DFT results

Ag2 Cd1 Ge1 Se1 Te3 (0 1 0) (space group #8), thickness t = 8.8 Å by SevenNet-0 (machine-learned potential) -> E_surf 0.3 J/m2
In1 Zr2 (0 0 1) (space group #12), thickness t = 13.8 Å by DFT (r2SCAN) -> E_surf 1.5 J/m2
P1 V3 (1 0 0) (space group #82), thickness t = 11.6 Å by HSE12s (remark: doubtful: it includes the strain energy of another functional's geometry) -> E_surf 2.6 J/m2
Co1 Mo1 Si1 (1 1 0) (space group #216), thickness t = 5.8 Å by DFT (PBEsol) -> E_surf 2.3 J/m2